Computed values

We ran r2SCAN on Br trapped at a vacancy of Hf in HfN (space group Fm-3m) (remark: not checked against measurements; the small cell strains the interstitial, raising its energy) and found that its log₁₀ c_v for 50% Br trapping at 100 °C (c_v in vacancies per host atom) is -68.6, its log₁₀ c_v for 50% Br trapping at 400 °C (c_v in vacancies per host atom) is -38.2 and its log₁₀ c_v for 50% Br trapping at 800 °C (c_v in vacancies per host atom) is -24.2.

When an O vacancy near the interface of orthorhombic Hf0.5Zr0.5O2(100) on amorphous SiO2 (0.3 Å into the orthorhombic Hf0.5Zr0.5O2 from interface 2, total charge 0, reaction: the O vacancy + H2 → 2 H on its cations) is calculated with r2SCAN (remark: one path at one site in one model; may include a change elsewhere in the stack; not checked against measurements), the forward activation energy is 0.91 eV, the activation energy for the reverse reaction, E_a,r is 1.39 eV and the energy of reaction (final minus initial state) is -0.48 eV.

We ran HSE06-D3(BJ)//r2SCAN+rVV10 on the reaction Pd(NMe2)2* → Pd vacancy + Pd(NMe2)2(g) at a top Pd atom (originally bonded to 4 Cl) on (110) face of alpha-PdCl2 (cell area 1.55 nm²) (remark: not checked against measurements) and found that its E_des(etch product) is 6.25 eV.

We ran HSE06 on the P-on-S substitutional defect in unsupported monolayer 2H-WS2 subjected to 2% equibiaxial compression (remark: such sites, shapes and spins missed their lab check) and found that its total magnetic moment (spin only) in charge state 0 is 1 μB, its minimum P–W distance for defect charge 0 is 2.42 Å, its atomic charge of P by Bader partitioning, total charge 0 is -0.49 e, its total magnetic moment (spin only) in charge state -1 is 0.0 μB, its minimum P–W distance for defect charge -1 is 2.43 Å and its atomic charge of P by Bader partitioning, total charge -1 is -0.54 e.

We ran r2SCAN on ordered Se-for-Ru substitution (1 per 16 Ru sites) in Ru (space group #194) (neutral Ru15Se cell of symmetry Pm, in tension along [0001], other stresses relaxed) (remark: run without spin, though a magnetic state lies lower at the highest stress; the cell distorts with no load, and only one orientation of that was followed) and found that its volumetric strain at a tensile strain of 11.2% is 6.6 % and its volumetric strain at a tensile strain of 12.5% is 7.3 %.

When a 3-atom Re cluster on the bare, p(2×2)-reconstructed Si(100) surface with buckled dimers (lowest-energy structure found, surface reactions included) is calculated with rev-vdW-DF2 (remark: the same calculation in r2SCAN+rVV10 missed its lab check; an atom lies within the surface; the lowest form lies wholly beneath the top layer; another search's cluster is lower in this method; it reacts with the surface, and a lower structure may well be missing), the energy per atom to break the cluster up completely into isolated adatoms on the surface is -0.73 eV, the per-atom energy with the bulk metal as zero is 1.10 eV and the E_b = (E_slab + n E_atom − E_cluster/slab)/n is 6.98 eV.

When Al–ligand bond cleavage in adsorbed Al(CH3CH(CH2)CH3)3Cl yielding surface-bound Al(CH3CH(CH2)CH3)2Cl and CH3CH(CH2)CH3 fragments on Al-terminated NiAl(100) is calculated with rev-vdW-DF2, the d(Al–C) at the transition state for the bond being cleaved is 3.25 Å, the magnitude of the TS imaginary frequency with the slab atoms held fixed is 36 cm⁻¹, the Bader charge on the adsorbate in the transition state (net) is -1.09 e and the ΔZPE‡ (forward) is 0.00 eV.

We ran HSE06 ΔSCF on r2SCAN+rVV10 geometries on an N atom (in C2H7N, which has no bond to the surface; bonded to H and 2 C; accepting an H bond from O, donating an H bond to O) of reacted Hf(NMe2)4 (split into C6H19HfN3 (with H from the slab, on Hf and O) and C2H7N (with H from the slab, with no bond to the surface)) on hydroxylated monoclinic HfO2(-111), with 2.3 terminal OH, 2.3 bridging OH and 2.3 H2O per nm² (coverage 0.76 per nm²) (remark: not checked against measurements; other products may be lower) and found that its N 1s core-level shift with respect to N bound to 2 C and Hf in gas-phase Hf(NMe2)4 is 1.89 eV.

We ran HSE06 on r2SCAN geometries on an O atom (bonded to 4 Zn; 1.59 Å from the defect) at interstitial H (charge -1; as a hydroxyl; nearest metals Zn at 2.2 Å, Zn at 2.4 Å, Zn at 2.5 Å, Zn at 2.5 Å and Zn at 2.6 Å) in a-In-Zn-O (cation ratio In:Zn = 1:3) (remark: such values missed their lab check; a learned potential made the glass; it may ionize in a larger cell; metals trap two of the electrons, and in HSE06 such forms are almost never as stable as charge +1) and found that its C_Q(¹⁷O) is -1.38 MHz.

We ran PBEsol on the band of the Mo-O stretch of O bonded to Al and Mo (one mode per cell) at the reacting site after the step MoO2Cl2 → MoOCl2* + O* on clean Al(111) surface (simulation cell of 1.1 nm²) (remark: the product may have lower forms) and found that its bond length averaged over the stretching bonds is 1.829 Å.

When the reaction SrBr* + F* + SiBr4(g) → SrBr2* + SiFBr3(g) at a top Sr atom (originally bonded to 7 F) on SrF2(111) slab (cell area 1.29 nm²) is calculated with HSE06-D3(BJ)//r2SCAN+rVV10 (remark: not checked against measurements; a state may be metastable), the reaction energy of the ligand's uptake is -0.77 eV.

We ran ωB97M-V/SMD//B3LYP-D4 on the second transition state in the aqueous oxidation of the Si-Si bond of SiF2-Si on an edge of a ten-atom cage cut from silicon and capped with H, as on a (100) face (a cluster model of silicon) by H2SO5 (3 further explicit waters, etchant at 1 mol/L, its parts already together, multistep oxidation; at this point: Si-O forms, Si-Si breaks, O-O breaks and H transfer) and found that its Wiberg bond index of the Si–Si bond to the leaving group is 0.75, its IAO atomic charge at the Si centre is 1.23 e and its net atomic charge of the leaving Si from IAO population analysis is 0.00 e.

When the reaction SiH2Cl2(g) → SiH2Cl* + Cl* (dissociative adsorption; SiH2Cl goes to the Ga adatom and Cl to the Ga rest atom) at an adatom and the nearest rest atom (bare Ga and bare Ga) on clean GaN(0001)-2×2 with Ga adatoms (1.05 nm² cell) is calculated with rev-vdW-DF2//r2SCAN+rVV10 (remark: r2SCAN+rVV10 missed its lab check on barriers), the forward reaction barrier from the adsorbed state is 0.09 eV, the ΔE_TS with reactants at infinite separation as reference is -0.43 eV and the overall kinetic barrier (largest cumulative energy climb between any state and a later one) is 0.09 eV.

When H_i at the SiO2/Al0.25Ga0.75N interface for both polarities of Al0.25Ga0.75N (1.0 Å into a-SiO2 from interface 1, where SiO2 meets the metal-polar (0001) face of Al0.25Ga0.75N, +1 charge: 1 O neighbour(s), -1 charge: 1 Ga neighbour(s)) is calculated with HISS (remark: one site in one model; a metastable level in HSE06; the H stays a proton, with its electrons on the stack's own atoms; the same calculation in HSE06 missed its lab check), the +1/0 CTL relative to the Al0.25Ga0.75N VBM is 4.00 eV and the 0/-1 CTL relative to the Al0.25Ga0.75N VBM is 2.49 eV.

When oxidation of Si(OH)3-H at its Si-H bond by H2O2 with F⁻ ions in aqueous solution (stepwise oxidation mechanism, with 3 additional explicit waters, etchant as a preformed complex at 1 M) is calculated with DLPNO-CCSD(T)/CBS//B3LYP-D4 plus ωB97M-V/SMD solvation (remark: this method missed its lab check; the change with temperature is unreliable), the log10 of the pseudo-first-order Eyring rate constant per bond in s⁻¹ at 80 °C and 1 mol/L preassociated etchant is -2.0.

When a freestanding 0.21 nm thick membrane with (110) surface orientation, made of OsSi (space group #221) (1-atomic-layer slab) is calculated with PBEsol on rescaled r2SCAN geometries, the density of states at the Fermi level is 0.920 states/(eV atom).